Simulation summary

| compound | system | functional | remark | distance from the attacked S to the leaving S [Å] | distance from the attacked S to the molecule's O [Å] | distance from the molecule's O to the transferred H [Å] | distance from the leaving S to the transferred H [Å] |
|---|---|---|---|---|---|---|---|
| amorphous GeS2 | reaction S-S + H2O → S-OH + H-S of one molecule with one S-S bond, at one 2.02 Å bond picked as typical, with the attacked S bonded to 1 S and 1 Ge, and the leaving S to 1 S and 1 Ge at an angle of 105° to the bond, with the molecule beside it, before it reacts | r²SCAN+rVV10 | a learned potential made the glass | 2.02 | 4.57 | 0.97 | 4.69 |